| formula | symmetry | system | theory | remark | result |
|---|---|---|---|---|---|
| gaseous Re(CH3O)Cl4 | - | - | PW6B95-D3(BJ)//ωB97X-D3(BJ) | the singlet is spin-contaminated, so the true gap may be twice this; strong spin-orbit coupling is left out | relative energy of the singlet (triplet taken as zero) 27.3 kJ/mol |
| V_O with added Se near the a-Al₂O₃/a-InGaZnO₄ interface | - | at a depth of 0.2 Å in amorphous InGaZnO₄ from interface 1 | DFT (r2SCAN) | one site in one model; a lower structure may be missing; the passivant doesn't stay bonded at the defect; includes a wider rearrangement of the stack; its depth differs with its charge; not checked against measurements | passivation reaction energy (negative if exothermic) exchanging atoms with trigonal Se (Fermi level at mid-gap of amorphous InGaZnO4) -0.36 eV; ΔE_rxn for passivation from H₂Se releasing H₂ (exothermic negative), at mid-gap E_F of amorphous InGaZnO₄ -0.52 eV |
| HfO₂(001) (monoclinic, hydroxylated, bridging OH at 7.6 nm⁻²) | - | C atom (in C3H8HfN; bonded to 3 H and N) of the adsorbed product of the step O-H* + (O)2Hf(NEtMe)2* → (O)3Hf(NEtMe)* + HNEtMe (earlier: Hf(NEtMe)4 binds at O-H and loses NEtMe as HNEtMe, then the grafted group loses NEtMe as HNEtMe to another O-H), θ = 0.95 nm⁻² | r2SCAN ΔSCF on r2SCAN+rVV10 geometries | not checked against measurements; the product may have lower forms | C 1s core-level shift (CLS) vs. C bonded to 3 H and N in gas-phase TEMAH, averaged over 4 such atoms 0.11 eV; ΔBE_initial(C 1s) vs. C bonded to 3 H and N in gas-phase Hf(NEtMe)4, 4-atom mean 0.69 eV; ΔE_FS for C 1s relative to C bonded to 3 H and N in gaseous Hf(NEtMe)4, mean of 4 such atoms -0.58 eV |
| Ru₂Al₃ | I4/mmm | La diffusion via vacancies, on the Ru sublattice, in a pair with one Ru vacancy | DFT (r2SCAN) | this method missed its lab check | E_a for diffusion at constant c_v 2.37 eV |
| pristine Ta(110) | - | ordered monolayer of the sulfonic acid C4H10O3S (R-SO3H → RSO3* + ½ H2, R = butyl), 3.72 molecules per square nanometre, with 2 in the computational cell | rev-vdW-DF2 | this kind of calculation missed its lab check; such changes were mostly too negative | work function change upon coating -3.12 eV |
| amorphous 1:3:6 indium-gallium-zinc oxide | - | O atom (bonded to 4 Zn at 1.94 to 2.05 Å), defect-free quenched configuration #7 | LAK on r2SCAN geometries | such values missed their lab check; a learned potential made the glass | nuclear quadrupole coupling constant C_Q of ¹⁷O -1.73 MHz |
| Ti substituting for Co at the coincidence interface of Si-terminated CoSi₂(111) with two sheets of graphene | - | substituting for Co 0.5 Å from the interface plane, one solute atom per 1.10 nm², matched at 3:7 surface cells, rotated by 10.9°, graphene strained by 0.1% and 0.1% | r2SCAN+rVV10 | not checked against measurements; an idealized interface, with no sites tried inside the graphene; the boundary rebuilt around the solute; the solute relaxes over 1 Å off that site | segregation energy from its most stable form, off the lattice sites beside an empty Co site, in bulk CoSi2 (negative if bound) -1.27 eV |
| Ti2AlC | P63/mmc | Fe migration by the vacancy mechanism, on Al's site, paired with a vacancy of Al | optB86b-vdW on r2SCAN geometries | the same calculation in r2SCAN missed its lab check | E_a for diffusion at constant c_v 0.69 eV |
| wet-etch step in which HF in water breaks the Hf-O bond of the HfO₂ cluster model Hf(OH)₃-OHf(OH)₃ | - | 1 explicit waters added, 1 mol/L etchant, incoming group attaches to the metal first | PBE0-D3(BJ)/SMD//B3LYP-D4 | this method missed its lab check; the metal has fewer neighbors than in many solids, so may react far more easily than its film; the metal may hold too few waters; ωB97M-V's barriers on metals are below measured ones; forms with a further bridge, which can be much lower, were left out | ΔG‡ at 25 °C (maximum rise in G from the reactants or any prior minimum) 61.6 kJ/mol; log₁₀(k_TST/s⁻¹) per bond (25 °C, [etchant] = 1 M) 2.0 |
| BeSe | F4̄3m | under uniaxial tension along [100], all other stress components relaxed | DFT (r2SCAN) | past the first instability in r2SCAN | true stress at 30% tensile strain 30.0 GPa; true stress at 32.5% tensile strain 31.5 GPa; true stress at 35% tensile strain 32.9 GPa; true stress at 37.5% tensile strain 34.0 GPa; true stress at 40% tensile strain 34.9 GPa; true stress at 42.5% tensile strain 35.7 GPa |
| bromellite (BeO) | - | Nb dopant on a Be site | hybrid DFT (HSE06) | - | shortest Nb–O bond length, q = +3 1.83 Å; Nb displacement from the ideal lattice site, charge state +3 0.21 Å; shortest Nb–O bond length, q = +2 1.84 Å; Nb displacement from the ideal lattice site, charge state +2 0.26 Å; shortest Nb–O bond length, q = +1 1.95 Å; Nb displacement from the ideal lattice site, charge state +1 0.24 Å |
| α-cristobalite SiO₂(101) surface with 4.9 single silanol groups per nm² | - | band of the O-H stretch of weakly hydrogen-bonded OH bonded to Si and Zn (one mode per cell) at the reacting site before the step Zn-O-H* + Hf(NMe2)4 → Zn-O-Hf(NMe2)3* + HNMe2 (earlier: ZnMe2 binds at O-H and loses Me as CH4, then H2O replaces the grafted group's Me with OH, releasing CH4), computational cell 1.6 nm² in area | rev-vdW-DF2 | not checked against measurements | IR intensity per cell with the field normal to the surface 0.4 km/mol |
| NbSi₂ | P6₂22 | Sb dopant on a Nb site | optB86b-vdW on r2SCAN geometries | not checked against measurements | solution energy of Sb relative to bulk Sb and bulk Nb 5.56 eV |
| first intermediate in the aqueous cleavage of the Si-Si bond of SiH3-SiH3 (a cluster model of silicon) by NH3 | - | 3 further explicit waters, etchant at 1 mol/L, direct path with no adduct; at this point: with the bond broken and a new group on the center | ωB97M-V/SMD//B3LYP-D4 | - | IAO partial charge of the central Si 0.94 e; IAO charge on the leaving Si -0.29 e; WBI(Si–N, new bond) 0.67 |
| amorphous ZrSiO4 | - | reaction Zr-O + NH3 → Zr-NH2 + H-O of one molecule with one Zr-O bond, at one 2.24 Å bond picked as typical, with the attacked Zr bonded to 6 O, and the leaving O to 1 Si and 2 Zr at angles of 106° and 129° to the bond | r2SCAN+rVV10 | a learned potential made the glass; other bonds change too | ΔE_ZPE (free gas + empty glass → pre-reactive complex) 0.11 eV |
| single Nb adatom on the Cu(110) surface | - | - | r2SCAN+rVV10 | this method missed its lab check on barriers; the adatom is metastable, as it's lower once it enters or rearranges the surface; functionals disagree on its spin | lowest-barrier direction's hop activation energy 0.166 eV; hopping diffusion barrier along the second easiest direction 1.740 eV; adatom–substrate atom exchange barrier 0.163 eV |